DFT results

We ran GGA-PBE on the (110) B2 RuSc surface (Pm-3m) (slab thickness = 13.6 Å) and found that its avg. NN distance rNN is 2.744 angstrom, its film thickness t from the outermost nuclear positions is 11.27 angstrom and its closest atom–atom distance is 2.721 angstrom.

When the (311) Au surface (Fm-3m) (slab thickness = 13.8 Å) is calculated with GGA-PBE, the avg. NN distance rNN is 2.882 angstrom, the film thickness t from the outermost nuclear positions is 12.28 angstrom and the closest atom–atom distance is 2.837 angstrom.

When the (110) rock-salt CsI surface (slab thickness = 5.4 Å) is calculated with GGA-PBEsol, the avg. NN distance rNN is 3.647 angstrom, the film thickness t from the outermost nuclear positions is 2.562 angstrom and the closest atom–atom distance is 3.647 angstrom.

When the (010) Bi4S3Te3 surface (Cm) (slab thickness = 6.3 Å) is calculated with GGA-PBEsol (remark: doubtful: the cell's symmetry or starting geometry may have kept it from a lower structure), the avg. NN distance rNN is 2.720 angstrom, the film thickness t from the outermost nuclear positions is 7.430 angstrom and the closest atom–atom distance is 2.462 angstrom.

When the (010) facet of In2GaAlN4 (indium gallium aluminum nitride) (Cm) (slab thickness = 5.0 Å) is calculated with GGA-PBE, the avg. NN distance rNN is 1.938 angstrom, the film thickness t from the outermost nuclear positions is 3.700 angstrom and the closest atom–atom distance is 1.823 angstrom.

We ran rev-vdW-DF2 on a two-dimensional crystal of GeC (P6_3/mmc) (N = 3 layers) and found that its avg. NN distance rNN is 1.865 angstrom, its thickness between the outermost atoms is 7.238 angstrom and its mean interlayer distance is 3.608 angstrom.

We ran r2SCAN+D3(BJ) on a two-dimensional crystal of WSeTe (P6_3mc) (N = 4 layers) and found that its avg. NN distance rNN is 2.602 angstrom, its thickness between the outermost atoms is 23.92 angstrom and its mean interlayer distance is 6.816 angstrom.

We ran GGA-PBEsol on the (100) facet of Cd4HgTe5 (cadmium mercury telluride) (I-4) (slab thickness = 10.3 Å) and found that its avg. NN distance rNN is 2.717 angstrom, its film thickness t from the outermost nuclear positions is 9.657 angstrom and its closest atom–atom distance is 2.651 angstrom.

We ran GGA-PBEsol on the (11-20) facet of PdTe2 (palladium telluride) (P-3m1) (slab thickness = 8.1 Å) and found that its avg. NN distance rNN is 2.645 angstrom, its film thickness t from the outermost nuclear positions is 6.173 angstrom and its closest atom–atom distance is 2.638 angstrom.

When the (100) facet of LaIrSi3 (lanthanum iridium silicide) (I4mm) (slab thickness = 4.3 Å) is calculated with GGA-PBE, the avg. NN distance rNN is 2.543 angstrom, the film thickness t from the outermost nuclear positions is 2.392 angstrom and the closest atom–atom distance is 2.389 angstrom.

When the (11-20) facet of Ag-Al compound AgAl (R-3m) (slab thickness = 10.2 Å) is calculated with GGA-PBEsol, the avg. NN distance rNN is 2.721 angstrom, the film thickness t from the outermost nuclear positions is 8.631 angstrom and the closest atom–atom distance is 2.687 angstrom.

When the (100) facet of Nb-W-Mo compound NbW2Mo3 (C2/m) (slab thickness = 4.7 Å) is calculated with r²SCAN, the avg. NN distance rNN is 2.602 angstrom, the film thickness t from the outermost nuclear positions is 2.949 angstrom and the closest atom–atom distance is 2.556 angstrom.

When the (010) surface of GaAlAs2 (Pmc21) (6.9 Å film) is calculated with GGA-PBEsol, the avg. NN distance rNN is 2.419 angstrom, the film thickness t from the outermost nuclear positions is 5.180 angstrom and the closest atom–atom distance is 2.384 angstrom.

We ran GGA-PBEsol on a (110)-cut slab of Cr-Al compound Cr2Al (thickness ≈ 8 Å, Si substituted for the outermost Al) and found that its avg. NN distance rNN is 2.348 angstrom, its thickness between the outermost atoms is 6.326 angstrom and its nearest-neighbour distance from a substitution site to the rest of the slab is 2.593 angstrom.

We ran PBE+D3(BJ) on a two-dimensional crystal of ZrSSe (R3m) (N = 2 layers) and found that its avg. NN distance rNN is 2.614 angstrom, its thickness between the outermost atoms is 9.442 angstrom and its mean interlayer distance is 6.181 angstrom.

When the (010) facet of IrNiSi2 (iridium nickel silicide) (Pmc2_1) (slab thickness = 11.9 Å) is calculated with GGA-PBE, the avg. NN distance rNN is 2.327 angstrom, the film thickness t from the outermost nuclear positions is 10.77 angstrom and the closest atom–atom distance is 2.311 angstrom.

When the (010) facet of Ta2O5 (tantalum oxide) (Pmmn) (slab thickness = 13.0 Å) is calculated with r²SCAN, the avg. NN distance rNN is 1.921 angstrom, the film thickness t from the outermost nuclear positions is 11.02 angstrom and the closest atom–atom distance is 1.881 angstrom.

When the (111) L12 Cu3Au surface (Pm-3m) (slab thickness = 6.6 Å) is calculated with GGA-PBE, the avg. NN distance rNN is 2.629 angstrom, the film thickness t from the outermost nuclear positions is 4.446 angstrom and the closest atom–atom distance is 2.604 angstrom.

We ran GGA-PBEsol on the (001) surface of CoFe (Imma) (15.9 Å film) and found that its avg. NN distance rNN is 2.406 angstrom, its film thickness t from the outermost nuclear positions is 14.02 angstrom and its closest atom–atom distance is 2.350 angstrom.

We ran r2SCAN+D3(BJ) on a two-dimensional crystal of PbHgSe2 (lead mercury selenide) (R3m) (N = 3 layers) and found that its avg. NN distance rNN is 2.705 angstrom, its thickness between the outermost atoms is 21.31 angstrom and its mean interlayer distance is 8.095 angstrom.

When the (10-11) facet of Pt-Cu compound PtCu4 (R-3m) (slab thickness = 6.7 Å) is calculated with DFT-LDA, the avg. NN distance rNN is 2.430 angstrom, the film thickness t from the outermost nuclear positions is 5.781 angstrom and the closest atom–atom distance is 2.397 angstrom.

We ran DFT-LDA on the (11-20) surface of MoIr (P-6m2) (8.2 Å film) and found that its avg. NN distance rNN is 2.589 angstrom, its film thickness t from the outermost nuclear positions is 6.615 angstrom and its closest atom–atom distance is 2.533 angstrom.

When the (11-20) facet of Mn-Fe compound MnFe3 (P-6m2) (slab thickness = 3.7 Å) is calculated with GGA-PBEsol (remark: doubtful), the avg. NN distance rNN is 2.242 angstrom, the film thickness t from the outermost nuclear positions is 2.259 angstrom and the closest atom–atom distance is 2.163 angstrom.

When the (10-10) facet of InGa5As6 (indium gallium arsenide) (P31m) (slab thickness = 18.2 Å) is calculated with GGA-PBEsol, the avg. NN distance rNN is 2.452 angstrom, the film thickness t from the outermost nuclear positions is 16.96 angstrom and the closest atom–atom distance is 2.395 angstrom.